DFT results

kesterite Cu2ZnSnS4, neutral v_Zn center, relative to the pure elements, supercell of 32 atoms / DFT-LDA / formation energy: 2.3 eV
Hf2ZrS3Se3 in Cm / PBE+D3(BJ) / formation energy: -1.5 eV per atom